Calculated properties

We ran DFT-PBE on sodium copper zinc sulfide (NaCuZnS2) (space group #156) and found that its formation energy is -0.71 eV per atom.
When silver copper mercury chloride (AgCuHgCl4) (space group #82) is calculated with DFT-HSE06, the calculated band gap is 2.01 eV.